First-principles data

Calculations on TiFe4Sn in F-43m with r2SCAN meta-GGA yield an elastic constant (C11) of 230 GPa, an elastic constant (C12) of 99.3 GPa and an elastic constant (C44) of 96.2 GPa.